Calculated properties

Hf3Zr9O4 (space group R32) was studied in DFT-r2SCAN, where its modulus of rigidity equals 71 GPa and its elastic modulus equals 182 GPa.
Fe3Ni6H8 (space group C2/m) was studied in r²SCAN, with faces that a learned potential relaxed and DFT didn't, where its energy of formation of a 5 nm nanocrystal based on surface slabs optimised with an ML potential instead of DFT equals 0.195 eV/atom.
Within DFT-r2SCAN, PrB6 (space group Pm-3m) (remark: 4f moments left out) is found to have a total magnetic moment per atom of 0.0 μ_B/atom.
The (10-10) face of δ-MoN (space group P63mc) was studied in learned potential, on a structure that it relaxed and DFT didn't, where its adsorption energy of CO predicted by a machine-learned interatomic potential on its own optimized structure, with no DFT optimization equals -1.19 eV.
Within r²SCAN+rVV10, Sr4SiTeSe (space group Pnma) is found to have a modulus of rigidity of 17 GPa and an elastic modulus of 42 GPa.
BAsSe3 (space group P21/c) was studied in r²SCAN+rVV10, where its total magnetic moment per atom equals 0.0 μ_B/atom.
PtSO4 (space group Im-3m) was studied in DFT-HSE06, where its calculated bandgap energy equals 2.4 eV.
Pd2Th5O12 (space group Cmmm) was studied in DFT-r2SCAN, where its calculated bandgap energy equals 0.3 eV.
Within DFT-PBEsol, ordered NiGe0.25Si1.75 (space group P-43m) is found to have a modulus of rigidity of 48 GPa and an elastic modulus of 131 GPa.
Zn8Ge6IrNbO24 (space group P-1) was studied in r²SCANh, where its calculated bandgap energy equals 1.9 eV.
Sc2Mo3O12 (space group P2/c) was studied in DFT-HSE06, where its calculated minimum direct energy gap equals 4.10 eV and its calculated electronic band gap Eg with SOC included equals 4.08 eV.
BeZnAsI (space group Pna21) was studied in r²SCAN+rVV10, where its bulk modulus equals 34 GPa.